Simulation summary

## ScGaTeO6 (space group P-31c)
r²SCAN results
formation energy from the elements: -2.2 eV/atom

## Mg2InSbO6 (space group R3)
r²SCAN results
formation energy from the elements: -2.2 eV/atom